Computed values

stannite Cu2MnSnSe4 by r²SCAN → mean Bader effective charge QB of Cu 0.43 e, mean Bader effective charge QB of Mn 1.11 e, mean Bader effective charge QB of Sn 1.21 e, mean Bader effective charge QB of Se -0.79 e
cubic La3IrBr3 (I4132, cubic) by r2SCAN+rVV10 → mean Bader effective charge QB of La 1.53 e, mean Bader effective charge QB of Ir -2.27 e, mean Bader effective charge QB of Br -0.78 e
tetragonal La5Ni2Bi (I4/mcm, tetragonal) by r²SCAN → mean Bader effective charge QB of La 1.00 e, mean Bader effective charge QB of Ni -1.63 e, mean Bader effective charge QB of Bi -1.74 e
Ca2Zn2Ga (C2/m) by r²SCAN → mean Bader effective charge QB of Ca 1.33 e, mean Bader effective charge QB of Zn -0.89 e, mean Bader effective charge QB of Ga -0.89 e
orthorhombic Fe3Rh4Al (Pmmm, orthorhombic) by r²SCAN → mean Bader effective charge QB of Fe 0.68 e, mean Bader effective charge QB of Rh -1.01 e, mean Bader effective charge QB of Al 2.01 e
monoclinic RhPtBi4 (P21/c, monoclinic) by r2SCAN+rVV10 → mean Bader effective charge QB of Rh -0.58 e, mean Bader effective charge QB of Pt -0.84 e, mean Bader effective charge QB of Bi 0.36 e
Nb2VRu (P4/mmm) by r²SCAN → mean Bader effective charge QB of Nb 0.50 e, mean Bader effective charge QB of V 0.25 e, mean Bader effective charge QB of Ru -1.24 e
MgMnPd6 (P4/mmm) by r²SCAN → mean Bader effective charge QB of Mg 1.62 e, mean Bader effective charge QB of Mn 0.98 e, mean Bader effective charge QB of Pd -0.43 e
Ba4As2Te (I41/amd) by r2SCAN+rVV10 → mean Bader effective charge QB of Ba 1.30 e, mean Bader effective charge QB of As -1.86 e, mean Bader effective charge QB of Te -1.48 e
m = 8 monophosphate tungsten bronze W4O10(PO4) by r2SCAN+U → mean Bader effective charge QB of W 3.23 e, mean Bader effective charge QB of P 3.93 e, mean Bader effective charge QB of O -1.20 e
monoclinic SrSnSe3 (P21/c, monoclinic) by r2SCAN+rVV10 → mean Bader effective charge QB of Sr 1.56 e, mean Bader effective charge QB of Sn 1.32 e, mean Bader effective charge QB of Se -0.96 e
tetragonal MgNb4Rh5 (P4/mmm, tetragonal) by r²SCAN → mean Bader effective charge QB of Mg 1.57 e, mean Bader effective charge QB of Nb 1.09 e, mean Bader effective charge QB of Rh -1.18 e
hexagonal Ti9Cr4Ni (P63/mmc, hexagonal) by r²SCAN → mean Bader effective charge QB of Ti 0.81 e, mean Bader effective charge QB of Cr -1.22 e, mean Bader effective charge QB of Ni -2.40 e
monoclinic NH4C2HO4 (P21/c, monoclinic) by r2SCAN+rVV10 → mean Bader effective charge QB of C 1.74 e, mean Bader effective charge QB of H 0.54 e, mean Bader effective charge QB of O -1.25 e, mean Bader effective charge QB of N -1.18 e
orthorhombic ZrIrAs (Imm2, orthorhombic) by r²SCAN → mean Bader effective charge QB of Zr 1.74 e, mean Bader effective charge QB of Ir -1.23 e, mean Bader effective charge QB of As -0.52 e
monoclinic Cs2NaYBr6 (P21/c, monoclinic) by r2SCAN+rVV10 → mean Bader effective charge QB of Cs 0.87 e, mean Bader effective charge QB of Na 0.87 e, mean Bader effective charge QB of Y 2.09 e, mean Bader effective charge QB of Br -0.78 e